Simulation summary

r2SCAN run on hexagonal Tc5N3 in P-6m2 finished: ΔEf = -0.1 eV atom⁻¹
r2SCAN run on orthorhombic Li7Si2O6(AsO4) in Pmn2_1 finished: magnetization M = 0.0 μB per atom
r2SCAN run on hexagonal MgNi3Be2 in P6/mmm finished: K0 = 141 GPa
r²SCAN+U run on orthorhombic dimanganese silicate in Fddd finished: ρ = 4.25 g/cm³, formation energy with respect to competing phases = 16 meV/atom [lab value: Mn2SiO4 (Pnma): density = 4.1 g/cm³ (293 K)]
r²SCAN+U run on monoclinic Fe4F13 in C2/m finished: volume = 13 Å³/atom
r²SCAN+U run on Rb2FeAuF6 in Fm-3m finished: volume = 17 Å³/atom
HSE06 run on BaTeO3 in P21/m finished: magnetization M = 0.0 μB per atom
r2SCAN run on tetragonal FeBe3 in I4/mmm finished: maximum local magnetic moment = 0.63 Bohr magnetons, magnetisation μ0M = 0.00 T, FM stabilisation energy against the most favourable competing order = -4.2 meV per magnetic atom
PBE run on tetragonal Au2CrO4 in I4_1/a finished: ΔEf = -0.9 eV atom⁻¹
r2SCAN run on MoCoGe in F-43m finished: ΔEf = 0.0 eV atom⁻¹
r2SCAN run on monoclinic Ba4CuO5 in P2_1/m finished: ΔEf = -2.3 eV atom⁻¹
PBE run on tetragonal TiNb4Si3 in I4/mcm finished: ΔEf = -0.7 eV atom⁻¹
r2SCAN run on monoclinic CuMn(OH)2F2 in Cc finished: magnetization M = 0.0 μB per atom
r²SCAN+U run on monoclinic FeVO3(OH) in P2_1/c finished: magnetization M = 0.0 μB per atom
HSE06 run on tetragonal Cs2PdF5 in P4/mmm finished: calculated energy gap = 3.0 eV
PBE run on cubic Zr4TiRu6As6 in Im-3m finished: ΔEf = -0.7 eV atom⁻¹
r2SCAN run on tetragonal Ni2CoGa in P4/mmm finished: magnetization M = 0.5 μB per atom
r2SCAN run on RbPt4Si in Cmcm, no spin finished: ρ = 12.62 g/cm³, cohesive energy Ec = 5.14 eV atom⁻¹, DOS at the Fermi level = 0.39 per eV per atom
r²SCAN+rVV10 run on tetragonal Eu2GaO4 in I4/mmm finished: ρ = 8.24 g/cm³, formation energy with respect to competing phases = -62 meV/atom, cohesive energy Ec = 5.70 eV atom⁻¹, DOS at the Fermi level = 1.10 per eV per atom
PBEsol+DMFT at 600 K run on triclinic calcium ferrate(IV) in P-1, double counting: following, kelvin: 600 finished: proportion of states on the magnetic ions at that gap's poorer edge = 42 %
r²SCAN+D4 run on Zr3Te4F4 in P3m1 finished: volume = 24 Å³/atom
r²SCAN linear response run on Mn3FeGaS6 in P63, transition: Néel finished: linear-response Curie–Weiss temperature ΘCW = -1059 K
r²SCAN+U run on MgCr2SiO6 in P-1 finished: volume = 10 Å³/atom
HSE06+D3 run on rhombohedral bismuth trisulfide in R-3m finished: magnetization M = 0.0 μB per atom
r²SCAN+rVV10 run on rhombohedral Mg2P2Se6 in R-3 finished: ΔEf = -0.7 eV atom⁻¹
r²SCAN+U run on TlCuCoWO6 in P-1 finished: maximum local magnetic moment = 0.66 Bohr magnetons, magnetisation μ0M = 0.00 T, FM stabilisation energy against the most favourable competing order = -0.7 meV per magnetic atom
PBE run on orthorhombic Tl2Cd3Te4 in Ibam finished: ρ = 6.38 g/cm³, formation energy with respect to competing phases = 63 meV/atom, cohesive energy Ec = 2.11 eV atom⁻¹
r2SCAN run on orthorhombic TiMo in Imma finished: ρ = 7.48 g/cm³, formation energy with respect to competing phases = 6 meV/atom, cohesive energy Ec = 5.27 eV atom⁻¹, DOS at the Fermi level = 1.11 per eV per atom
r²SCAN+U run on orthorhombic Rb10Li4Fe5O20 in Cmc2_1 finished: ΔEf = -1.5 eV atom⁻¹
r2SCAN run on trigonal Ti7Fe9Al2 in P-31m finished: magnetization M = 0.0 μB per atom
r2SCAN run on tetragonal HfCrGe in I4/mmm, NSP calculation finished: ΔEf = -0.4 eV atom⁻¹
r2SCAN run on rhombohedral La3Pt3PbBi3 in R3c finished: ρ = 11.38 g/cm³, cohesive energy Ec = 4.84 eV atom⁻¹, DOS at the Fermi level = 0.681 per eV per atom